{"compound": "V-doped 2H-WS2 (P63/mmc, 12.5% of W sites substituted, 2.3×10²¹ cm⁻³)", "system": "bulk layered compound, periodic impurities in the neutral charge state, lattice vectors from r2SCAN+rVV10 before doping, SOC off", "method": "r2SCAN on r2SCAN+rVV10 geometries", "remark": "not checked against measurements", "mean energy of the minority-spin V d level in the valence band (above the valence band edge) [eV]": -0.530, "bottom of the minority-spin V d level in the valence band (above the valence band edge) [eV]": -0.700, "top of the minority-spin V d level in the valence band (above the valence band edge) [eV]": 0.020, "filling of the minority-spin V d level in the valence band [%]": 42, "share on V of the minority-spin V d level in the valence band [%]": 31}